Calculated properties

amorphous InGaZnO4 with a low mass density of 4.75 g cm⁻³, O atom (bonded to 2 Ga and 1 Zn; 3.45 Å from the defect) at interstitial H (charge -1; as H on metal; nearest metals In at 1.7 Å, Ga at 2.8 Å, Ga at 3.5 Å and Zn at 3.7 Å) by LAK on r2SCAN geometries (remark: such values missed their lab check; a learned potential made the glass; usually not the lowest form at this charge) => ¹⁷O quadrupolar coupling constant C_Q 4.39 MHz